First-principles data

adsorbate-free α-Al2O3(0001), ordered monolayer of the thiol C6H5F9S (R-SH → RS* + H*, R = 1H,1H,2H,2H-perfluorohexyl, H* on a surface anion), areal density 2.04 nm⁻², 2-molecule supercell | rev-vdW-DF2 (remark: not checked against measurements) | grafting energy per molecule from the vapour onto the ungrafted surface (favourable when negative): -2.31 eV | SAM formation energy per area vs the unfunctionalized surface and gas-phase precursor (favorable when negative): -4.7 eV/nm²
bare Cu(100) surface, ordered monolayer of the thiol C2H6S (R-SH → RS* + ½ H2, R = ethyl), areal density 5.26 nm⁻², 2-molecule supercell | BEEF-vdW on rev-vdW-DF2 geometries (remark: not checked against measurements; without the metal adatoms that real thiolates bind) | grafting energy per molecule from the vapour onto the ungrafted surface (favourable when negative): -1.02 eV